The etch step (*Si)2(*SiCl)Si• + CH3F(g) → (*Si)2(*SiCl)SiF + CH3(g) (the dangling bond taking F from CH3F) on silicon (100) surface in the 2×1 reconstruction with one chlorine atom at each end of every dimer (simulation cell of 1.18 nm²) was studied in rev-vdW-DF2//r²SCAN+rVV10 (remark: not checked against measurements), where its pre-reaction adsorption energy (negative = favorable) equals -0.21 eV, its overall reaction energy (isolated reactants to isolated products) equals -0.70 eV, its final-state energy relative to the separated reactants (products still adsorbed) equals -0.81 eV and its desorption energy of the gas-phase product equals 0.11 eV. Within r²SCAN+rVV10, the etch step (*O)2SiF2 + MeOH(g) → (*O)SiF2(OCH3) + *OH (MeOH breaking the Si-O back bond) on SiO$_2$(0001) (α-quartz, 9.7 geminal SiOH/nm²) (simulation cell of 1.44 nm²) (remark: not checked against measurements) is found to have a pre-reaction adsorption energy (negative = favorable) of -0.84 eV and a relative energy of the product (separated reactants = 0) of -0.32 eV.